DFT results

crystal	space group	system	theory	remark	result
triclinic Au4C6Se3S3	P1, triclinic	-	PET-OMAD-S (machine-learned potential)	-	elastic Debye temperature 181.9 K
B4 MgS(11-20)	-	10.1 Å film	r²SCAN+D4	doubtful: it includes the strain energy of another functional's geometry	surface energy 0.73 J/m2
orthorhombic MgVO3(1 1 0)	Cmcm, orthorhombic	9.3 Å film	DFT-r2SCAN	-	largest spin moment on one atom 0.787 μB
corundum-type Ti2O3(11-20)	-	7.6 Å film	PET-MAD-S 1.6 (machine-learned potential)	-	surface energy 1.53 J/m2
Ta2CrPd9	P4/mmm	-	DFT-PBEsol	-	density of states within about 0.4 eV of the Fermi level 0.533 states/eV per atom; spin polarisation near the Fermi level 47.07 %; largest spin moment on one atom 3.546 μB
monoclinic GaAlBAs3	Cm, monoclinic	-	r²SCAN+rVV10	doubtful	electron effective mass 0.28 m_e
NiCu3	I4/mmm	(100) surface, 3.6 Å film	WC	doubtful: it includes the strain energy of another functional's geometry	surface energy 2.35 J/m2
CaPtP	P-3m1	neutral Pt vacancy, 54-atom cell, from the pure elements	rev-vdW-DF2	doubtful: it includes the strain energy of another functional's geometry	formation energy 1.61 eV